Calculated properties

* KNaGa₂BiSb₇ [Pmn2₁, #31]: HSE06 hybrid DFT calculated least direct gap 0.69 eV
* zinc(II) selenide (ZnSe) [F4̄3m, #216], temperature: 300: Boltzmann equation in PET-MAD, on a structure that the potential relaxed and DFT didn't share of the lattice thermal conductivity that is tunnelling between modes at 300 K by the Boltzmann equation in a learned potential 0.96 %, share of the heat-carrying phonons' scattering that is by four-phonon collisions at 300 K by the Boltzmann equation in a learned potential 15.8 %, free path beyond which half of the heat is carried at 300 K by the Boltzmann equation in a learned potential 140.1 nm, lattice thermal conductivity along a at 300 K by the Boltzmann equation in a learned potential 21.61 W/(m K), lattice thermal conductivity along b at 300 K by the Boltzmann equation in a learned potential 21.61 W/(m K), lattice thermal conductivity along c at 300 K by the Boltzmann equation in a learned potential 21.61 W/(m K); vs experiment: thermal conductivity = 18 W/(m K) (polycrystal, CVD), thermal conductivity = 19 W/(m K) (sphalerite)